DFT results

Calculations on S substituting for Cl (site 1 of 3) in CsAlCl4 in Pnma (1 in 32) with DFT-HSE06 yield a calculated widest gap in the density of states around EF of 3.242 eV, a calculated energy separation between the highest filled and lowest empty states of 2.229 eV, a total spin moment per cell of 1 Bohr magnetons and a highest spin moment of any atom of 0.577 Bohr magnetons.